First-principles data

With DD-r2SCANH, we obtain for Mg2HgC3N6 (C2/m, No. 12) a calculated band gap of 3.35 eV.

With DFT (r2SCAN), we obtain for Sr2Cu2BiSb (P-4m2) a density of 6.597 g/cm³, a mean distance to the nearest neighbour of 2.944 Å, a lattice constant a of 4.830 Å, a lattice constant c of 13.66 Å and a mean distance from the Sr site to its 4 nearest neighbours of 2.958 Å.

With AM05, we obtain for Ti2TaAl3 (Cmmm, No. 65) (uniaxially strained by -3.6% along [100], zero transverse strain) a calculated band gap of 0.00 eV.

With DFT (r2SCAN), we obtain for Sr2HfSnO6 (C2/m) a mean distance from the Hf site to its 6 nearest neighbours of 2.062 Å.

Calculations on RbHSe (P21/m, No. 11) with DFT (r2SCAN) yield a hole mass (harmonic mean over directions) of 0.959 m_e, a shear modulus (Hill average) of 5.11 GPa, a Young's modulus (Hill average) of 13.44 GPa, a Poisson's ratio (Hill average) of 0.316 and a longitudinal speed of sound in a polycrystal of 2.467 km/s.

Calculations on MgHfZrAg (P4mm, No. 99) with PET-MAD-S 1.6 (machine-learned potential) yield a shear modulus (Hill average) of 30.78 GPa, a Young's modulus (Hill average) of 80.51 GPa, an elastic constant C11 of 115.6 GPa, an elastic constant C12 of 29.33 GPa, an elastic constant C13 of 62.45 GPa and an elastic constant C33 of 88.42 GPa.

Calculations on AgAuGa2Te8 (P-1, No. 2) with DFT (PBEsol) yield a density of states within about 0.4 eV of the Fermi level of 0.510 states/eV per atom.

With PET-OMat-S (machine-learned potential), we obtain for SrMg2Cu (Cmcm, No. 63) a volume of 25.4 Å³/atom.